1. orthorhombic Ti$_{12}$SnPb$_{3}$ (Imm2, orthorhombic): r2SCAN density 7.482 g/cm³, mean distance to the nearest neighbour 2.822 Å, lattice constant a 5.784 Å, lattice constant b 9.551 Å, lattice constant c 10.56 Å, mean distance from Sn to its 12 nearest neighbours 2.950 Å
2. monoclinic La$_{2}$CoSi$_{2}$ (C2/m, monoclinic): r2SCAN density 5.861 g/cm³, mean distance to the nearest neighbour 2.626 Å, lattice constant a 11.13 Å, lattice constant b 4.157 Å, lattice constant c 10.83 Å, β of the conventional cell 117.4 °
3. monoclinic ordered Zr$_{0.625}$Ti$_{0.375}$Se (Cm, monoclinic): r2SCAN density 6.529 g/cm³, mean distance to the nearest neighbour 2.658 Å, lattice constant a 12.86 Å, lattice constant b 7.068 Å, lattice constant c 9.411 Å, β of the conventional cell 132.9 °
4. Ba2Sr2HfTiS8 (Amm2, #38): HSE06 density 4.358 g/cm³, mean distance to the nearest neighbour 2.590 Å, lattice constant a 6.798 Å, lattice constant b 6.800 Å, lattice constant c 15.38 Å, mean distance from Ti to its 6 nearest neighbours 2.392 Å